Formula; Symmetry; Functional; Cell length a [Å]; Cell length c [Å]
Ga3AlP3Sb; P3m1; r2SCAN; 3.965; 26.23